{"compound": "gaseous In(NHMe)", "system": "name: (methylamido)indium", "method": "G0W0@ωB97X-D3(BJ)//ωB97X-D3(BJ)", "remark": "not checked against measurements", "ionization energy of occupied level 2, counted from the highest, degenerate levels grouped [eV]": 8.5, "ionization energy of occupied level 3, counted from the highest, degenerate levels grouped [eV]": 12.3, "ionization energy of occupied level 4, counted from the highest, degenerate levels grouped [eV]": 13.8, "ionization energy of occupied level 5, counted from the highest, degenerate levels grouped [eV]": 14.3, "ionization energy of occupied level 6, counted from the highest, degenerate levels grouped [eV]": 15.5, "ionization energy of occupied level 7, counted from the highest, degenerate levels grouped [eV]": 20.8}
{"compound": "gaseous GaCl2Br", "system": "name: bromodichlorogallium", "method": "G0W0@ωB97X-D3(BJ)//ωB97X-D3(BJ)", "remark": "not checked against measurements", "ionization energy of occupied level 2, counted from the highest, degenerate levels grouped [eV]": 12.2, "ionization energy of occupied level 3, counted from the highest, degenerate levels grouped [eV]": 12.3, "ionization energy of occupied level 4, counted from the highest, degenerate levels grouped [eV]": 12.9, "ionization energy of occupied level 5, counted from the highest, degenerate levels grouped [eV]": 13.5, "ionization energy of occupied level 6, counted from the highest, degenerate levels grouped [eV]": 13.8, "ionization energy of occupied level 7, counted from the highest, degenerate levels grouped [eV]": 16.2}